Computed values

r2SCAN predicts that a germanium-for-bismuth substitution (site 2 of 2) in rhombohedral BaBiO3 in R-3, No. 148 (1/6 substitution) has a substitutional energy of -1.40 eV.
r²SCAN+rVV10 predicts that a phosphorus-for-sulfur substitution in Zr3SSe4Te in P3m1, No. 156 (1/4 substitution) has a substitutional energy of 2.09 eV.